With scalar-relativistic PBE0, we obtain for an isolated neutral Mn–Sr atom pair (lowest electronic state found, head-on collision, vs. center-of-mass energy) (remark: not checked against measurements) a closest-approach distance at 1000 eV of 0.578 angstrom and a closest-approach distance at 3000 eV of 0.3993 angstrom.
With scalar-relativistic PBE0, we obtain for an isolated neutral Rb–Ru atom pair (lowest electronic state found, head-on collision, vs. center-of-mass energy) (remark: not checked against measurements) a closest-approach distance at 1 eV of 2.057 angstrom, a closest-approach distance at 3 eV of 1.858 angstrom, a closest-approach distance at 10 eV of 1.636 angstrom, a closest-approach distance at 30 eV of 1.409 angstrom, a closest-approach distance at 100 eV of 1.139 angstrom and a closest-approach distance at 300 eV of 0.905 angstrom.
Calculations on an isolated neutral Mn–Ga atom pair (lowest electronic state found, head-on collision, vs. center-of-mass energy) with scalar-relativistic r2SCAN (remark: not checked against measurements) yield a closest-approach distance at 1 eV of 1.847 angstrom, a closest-approach distance at 3 eV of 1.704 angstrom, a closest-approach distance at 10 eV of 1.485 angstrom, a closest-approach distance at 30 eV of 1.254 angstrom, a closest-approach distance at 100 eV of 0.987 angstrom and a closest-approach distance at 300 eV of 0.753 angstrom.
With scalar-relativistic LDA, we obtain for an isolated pair of neutral Kr and Bi atoms (lowest electronic state found, head-on collision, by centre-of-mass energy) (remark: not checked against measurements) a closest-approach distance at 300 eV of 0.981 angstrom, a closest-approach distance at 1000 eV of 0.726 angstrom and a closest-approach distance at 3000 eV of 0.526 angstrom.
Calculations on an isolated neutral Tc–I atom pair (lowest electronic state found, head-on collision, vs. center-of-mass energy) with scalar-relativistic LDA (remark: not checked against measurements) yield a closest-approach distance at 1 eV of 1.921 angstrom, a closest-approach distance at 3 eV of 1.856 angstrom, a closest-approach distance at 10 eV of 1.708 angstrom, a closest-approach distance at 30 eV of 1.501 angstrom, a closest-approach distance at 100 eV of 1.228 angstrom and a closest-approach distance at 300 eV of 0.968 angstrom.
With scalar-relativistic LDA, we obtain for an isolated pair of neutral Sr and Cd atoms (lowest electronic state found, head-on collision, by centre-of-mass energy) (remark: not checked against measurements) a closest-approach distance at 1 eV of 2.585 angstrom, a closest-approach distance at 3 eV of 2.242 angstrom, a closest-approach distance at 10 eV of 1.828 angstrom, a closest-approach distance at 30 eV of 1.493 angstrom, a closest-approach distance at 100 eV of 1.175 angstrom and a closest-approach distance at 300 eV of 0.923 angstrom.
Calculations on an isolated neutral Mo–La atom pair (lowest electronic state found, head-on collision, vs. center-of-mass energy) with scalar-relativistic CCSD(T) (remark: not checked against measurements) yield a closest-approach distance at 1 eV of 1.860 angstrom, a closest-approach distance at 3 eV of 1.788 angstrom, a closest-approach distance at 10 eV of 1.648 angstrom, a closest-approach distance at 30 eV of 1.462 angstrom, a closest-approach distance at 100 eV of 1.214 angstrom and a closest-approach distance at 1000 eV of 0.712 angstrom.
With scalar-relativistic LDA, we obtain for an isolated neutral Ge–Hf atom pair (lowest electronic state found, head-on collision, vs. center-of-mass energy) (remark: not checked against measurements; lacks spin-orbit coupling, which matters here) a closest-approach distance at 1 eV of 1.805 angstrom, a closest-approach distance at 3 eV of 1.735 angstrom, a closest-approach distance at 10 eV of 1.581 angstrom, a closest-approach distance at 30 eV of 1.373 angstrom and a closest-approach distance at 100 eV of 1.116 angstrom.
With scalar-relativistic r2SCAN, we obtain for an isolated neutral Se–Cd atom pair (lowest electronic state found, head-on collision, vs. center-of-mass energy) (remark: not checked against measurements) a closest-approach distance at 1000 eV of 0.653 angstrom and a closest-approach distance at 3000 eV of 0.4657 angstrom.
Calculations on an isolated pair of neutral Cr and Cu atoms (lowest electronic state found, head-on collision, by centre-of-mass energy) with scalar-relativistic PBE0 (remark: not checked against measurements) yield a closest-approach distance at 1000 eV of 0.520 angstrom and a closest-approach distance at 3000 eV of 0.3646 angstrom.
Calculations on an isolated neutral He–Sr atom pair (lowest electronic state found, head-on collision, vs. center-of-mass energy) with scalar-relativistic CCSD(T) (remark: not checked against measurements) yield a closest-approach distance at 1 eV of 2.001 angstrom, a closest-approach distance at 3 eV of 1.623 angstrom, a closest-approach distance at 10 eV of 1.272 angstrom, a closest-approach distance at 30 eV of 0.951 angstrom, a closest-approach distance at 100 eV of 0.647 angstrom and a closest-approach distance at 300 eV of 0.4363 angstrom.
With scalar-relativistic CCSD(T), we obtain for an isolated pair of neutral Na and Br atoms (lowest electronic state found, head-on collision, by centre-of-mass energy) (remark: not checked against measurements) a closest-approach distance at 1 eV of 1.754 angstrom, a closest-approach distance at 3 eV of 1.668 angstrom, a closest-approach distance at 10 eV of 1.476 angstrom, a closest-approach distance at 30 eV of 1.201 angstrom, a closest-approach distance at 100 eV of 0.902 angstrom and a closest-approach distance at 300 eV of 0.682 angstrom.
With scalar-relativistic Hartree-Fock, we obtain for an isolated pair of neutral As and La atoms (lowest electronic state found, head-on collision, by centre-of-mass energy) (remark: not checked against measurements) a closest-approach distance at 1000 eV of 0.678 angstrom and a closest-approach distance at 3000 eV of 0.477 angstrom.
With scalar-relativistic r2SCAN, we obtain for an isolated pair of neutral C and K atoms (lowest electronic state found, head-on collision, by centre-of-mass energy) (remark: not checked against measurements) a closest-approach distance at 1 eV of 1.704 angstrom, a closest-approach distance at 3 eV of 1.508 angstrom, a closest-approach distance at 10 eV of 1.210 angstrom, a closest-approach distance at 30 eV of 0.972 angstrom, a closest-approach distance at 100 eV of 0.740 angstrom and a closest-approach distance at 300 eV of 0.518 angstrom.
With scalar-relativistic CCSD(T), we obtain for an isolated pair of neutral He and Cl atoms (lowest electronic state found, head-on collision, by centre-of-mass energy) (remark: not checked against measurements) a closest-approach distance at 1000 eV of 0.183 angstrom and a closest-approach distance at 3000 eV of 0.0928 angstrom.
Calculations on an isolated pair of neutral He and B atoms (lowest electronic state found, head-on collision, by centre-of-mass energy) with scalar-relativistic MP2 (remark: not checked against measurements) yield a closest-approach distance at 1 eV of 1.559 angstrom, a closest-approach distance at 3 eV of 1.092 angstrom, a closest-approach distance at 10 eV of 0.761 angstrom, a closest-approach distance at 30 eV of 0.559 angstrom, a closest-approach distance at 100 eV of 0.3646 angstrom and a closest-approach distance at 300 eV of 0.2073 angstrom.
Calculations on an isolated neutral Si–Nb atom pair (lowest electronic state found, head-on collision, vs. center-of-mass energy) with scalar-relativistic LDA (remark: not checked against measurements) yield a closest-approach distance at 1000 eV of 0.517 angstrom and a closest-approach distance at 3000 eV of 0.3452 angstrom.
Calculations on an isolated pair of neutral Na and Sc atoms (lowest electronic state found, head-on collision, by centre-of-mass energy) with scalar-relativistic CCSD(T) (remark: not checked against measurements) yield a closest-approach distance at 1000 eV of 0.4089 angstrom and a closest-approach distance at 3000 eV of 0.2504 angstrom.
Calculations on an isolated neutral I–Ta atom pair (lowest electronic state found, head-on collision, vs. center-of-mass energy) with scalar-relativistic Hartree-Fock (remark: not checked against measurements; lacks spin-orbit coupling, which matters here) yield a closest-approach distance at 1 eV of 2.138 angstrom, a closest-approach distance at 3 eV of 2.043 angstrom, a closest-approach distance at 10 eV of 1.848 angstrom, a closest-approach distance at 30 eV of 1.598 angstrom, a closest-approach distance at 100 eV of 1.287 angstrom and a closest-approach distance at 300 eV of 1.009 angstrom.
Calculations on an isolated neutral Rb–Y atom pair (lowest electronic state found, head-on collision, vs. center-of-mass energy) with scalar-relativistic Hartree-Fock (remark: not checked against measurements) yield a closest-approach distance at 1000 eV of 0.637 angstrom and a closest-approach distance at 3000 eV of 0.4556 angstrom.
With scalar-relativistic CCSD(T), we obtain for an isolated pair of neutral Mo and Os atoms (lowest electronic state found, head-on collision, by centre-of-mass energy) (remark: not checked against measurements) a closest-approach distance at 1000 eV of 0.718 angstrom and a closest-approach distance at 3000 eV of 0.528 angstrom.
With scalar-relativistic Hartree-Fock, we obtain for an isolated neutral C–Ru atom pair (lowest electronic state found, head-on collision, vs. center-of-mass energy) (remark: not checked against measurements) a closest-approach distance at 1000 eV of 0.4036 angstrom and a closest-approach distance at 3000 eV of 0.2602 angstrom.
With scalar-relativistic ωB97M-V, we obtain for an isolated neutral Ru–Sb atom pair (lowest electronic state found, head-on collision, vs. center-of-mass energy) (remark: not checked against measurements) a closest-approach distance at 1 eV of 1.948 angstrom, a closest-approach distance at 3 eV of 1.865 angstrom, a closest-approach distance at 10 eV of 1.699 angstrom, a closest-approach distance at 30 eV of 1.489 angstrom, a closest-approach distance at 100 eV of 1.219 angstrom and a closest-approach distance at 300 eV of 0.961 angstrom.
With scalar-relativistic ωB97M-V, we obtain for an isolated neutral Rb–Lu atom pair (lowest electronic state found, head-on collision, vs. center-of-mass energy) (remark: not checked against measurements) a closest-approach distance at 1 eV of 2.656 angstrom, a closest-approach distance at 3 eV of 2.259 angstrom, a closest-approach distance at 10 eV of 1.863 angstrom, a closest-approach distance at 30 eV of 1.524 angstrom, a closest-approach distance at 100 eV of 1.193 angstrom and a closest-approach distance at 300 eV of 0.929 angstrom.
With scalar-relativistic PBE0, we obtain for an isolated neutral Cr–Hf atom pair (lowest electronic state found, head-on collision, vs. center-of-mass energy) (remark: not checked against measurements) a closest-approach distance at 300 eV of 0.831 angstrom, a closest-approach distance at 1000 eV of 0.623 angstrom and a closest-approach distance at 3000 eV of 0.4496 angstrom.
Calculations on an isolated neutral Ti–Rh atom pair (lowest electronic state found, head-on collision, vs. center-of-mass energy) with scalar-relativistic LDA (remark: not checked against measurements) yield a closest-approach distance at 1 eV of 1.455 angstrom, a closest-approach distance at 3 eV of 1.422 angstrom, a closest-approach distance at 10 eV of 1.338 angstrom, a closest-approach distance at 30 eV of 1.201 angstrom, a closest-approach distance at 100 eV of 0.996 angstrom and a closest-approach distance at 300 eV of 0.796 angstrom.
Calculations on an isolated neutral Ca–Xe atom pair (lowest electronic state found, head-on collision, vs. center-of-mass energy) with scalar-relativistic r2SCAN (remark: not checked against measurements) yield a closest-approach distance at 1000 eV of 0.610 angstrom and a closest-approach distance at 3000 eV of 0.4189 angstrom.
Calculations on an isolated neutral Cr–Lu atom pair (lowest electronic state found, head-on collision, vs. center-of-mass energy) with scalar-relativistic MP2 (remark: not checked against measurements; less sure, as one determinant describes the pair poorly; far from CCSD(T), as second order isn't enough) yield a closest-approach distance at 3 eV of 1.631 angstrom and a closest-approach distance at 10 eV of 1.440 angstrom.
With scalar-relativistic CCSD(T), we obtain for an isolated neutral Ar–Pt atom pair (lowest electronic state found, head-on collision, vs. center-of-mass energy) (remark: not checked against measurements; lacks spin-orbit coupling, which matters here) a closest-approach distance at 1 eV of 1.958 angstrom, a closest-approach distance at 3 eV of 1.792 angstrom, a closest-approach distance at 10 eV of 1.574 angstrom, a closest-approach distance at 30 eV of 1.344 angstrom and a closest-approach distance at 100 eV of 1.076 angstrom.
With scalar-relativistic PBE0, we obtain for an isolated neutral Si–Pd atom pair (lowest electronic state found, head-on collision, vs. center-of-mass energy) (remark: not checked against measurements) a closest-approach distance at 1000 eV of 0.531 angstrom and a closest-approach distance at 3000 eV of 0.3609 angstrom.
Calculations on an isolated neutral Rb–Ba atom pair (lowest electronic state found, head-on collision, vs. center-of-mass energy) with scalar-relativistic LDA (remark: not checked against measurements) yield a closest-approach distance at 1 eV of 2.801 angstrom, a closest-approach distance at 3 eV of 2.388 angstrom, a closest-approach distance at 10 eV of 1.992 angstrom, a closest-approach distance at 30 eV of 1.641 angstrom, a closest-approach distance at 100 eV of 1.277 angstrom and a closest-approach distance at 300 eV of 0.967 angstrom.
Calculations on an isolated neutral Co–Te atom pair (lowest electronic state found, head-on collision, vs. center-of-mass energy) with scalar-relativistic ωB97M-V (remark: not checked against measurements) yield a closest-approach distance at 1 eV of 1.832 angstrom, a closest-approach distance at 3 eV of 1.745 angstrom, a closest-approach distance at 10 eV of 1.579 angstrom, a closest-approach distance at 30 eV of 1.368 angstrom, a closest-approach distance at 100 eV of 1.100 angstrom and a closest-approach distance at 300 eV of 0.864 angstrom.